First-principles data

HSEsol gives AlMg13Se7Te7 in R3 a formation energy per atom of -1.1 eV/atom.
r2SCAN gives ZnTa2O6 (zinc tantalate) in P321 a formation energy per atom of -2.8 eV/atom.
r2SCAN+rVV10 predicts that Cs2CuBi in Cmcm has a formation energy per atom of -0.3 eV/atom.
r2SCAN gives NaInSe2 in R-3m a formation energy per atom of -1.0 eV/atom.